Calculated properties

TlAgTeCl$_6$ in No. 149
functional: r2SCAN shifted to the HSE06 gap + spin-orbit coupling
onset of direct absorption at 1 per μm: 2.88 eV
theoretical onset above band gap: 0.29 eV
onset of direct absorption at 10 per μm: 3.19 eV
direct absorption at 589 nm: 0.00 per μm
efficiency of an ideal solar cell 0.5 μm thick by direct absorption: 5.2 %

GaTaSe$_2$ in No. 187
functional: r2SCAN
reflectance (450 nm): 35 %
reflectance (550 nm): 37 %
reflectance (633 nm): 37 %
reflectance (650 nm): 34 %

C$_{14}$H$_{20}$O$_4$ in No. 2
functional: r2SCAN+rVV10 shifted to the HSE06 gap
refractive index at 589 nm (at 46° from c): 1.63
refractive index at 589 nm (at 44° from c): 1.66
refractive index at 589 nm (at 14° from b): 1.68

Y$_2$GeTe in No. 160
functional: r2SCAN+rVV10
states at Fermi level with spin-orbit coupling: 0.08 per eV per atom